Calculated properties

## ZnCr2Se4 (space group Fd-3m)
PET-OMat-S (machine-learned potential) results
average volume per atom: 21.2 Å³ per atom

## triclinic Ta$_{2}$Nb$_{4}$As$_{3}$P$_{3}$ (space group No. 1), Hf atom occupying a Nb lattice site (Hf$_\text{Nb}$) (site 3 of 4), 1 in 16
BLYP results
D(E) averaged from about 0.4 eV below to about 0.4 eV above E$_{F}$: 0.354 states/eV per atom

## monoclinic ordered SnS$_{0.5}$Se$_{1.5}$ (space group No. 8), freestanding sheet, 1 layer
PET-OMat-S+D3(BJ) (machine-learned potential) results
cleaving energy: 0.35 J m-2

## Cd2Zn4S3Se3 (space group Pm), neutral S vacancy (site 2 of 3), 24-atom cell, from the pure elements
r2SCAN+D4 results
E$_{form}$: 3.69 eV